Within r2SCAN, a free-standing 0.39 nm thick (0001) film of Al3Ir (space group P63/mmc) (3 atomic layers, both faces Al-terminated and cut 1.32 Å above the next Al/Ir layer) (remark: magnetic here, unlike the bulk, perhaps spuriously; another spin state competes) is found to have a density of states at the Fermi level of 1.37 states/(eV atom).